When monoclinic SrCaCuAl (Cm) is calculated with HSE12, the density of states within about 0.4 eV of the Fermi level is 0.620 states/eV per atom. When monoclinic AlGa3N3P (Cm) is calculated with PBEsol, the volume is 13.2 Å³ per atom.